Calculated properties

We ran r²SCAN on the Al₅P₂As₂Sb(112̄0) surface (#160) (6.0 Å film) and found that its calculated band gap Eg is 0.37 eV.

When the Cs₂PbSn₂Te₄(010) surface (#12) (8.8 Å film) is calculated with optPBE-vdW, the calculated band gap Eg is 1.00 eV.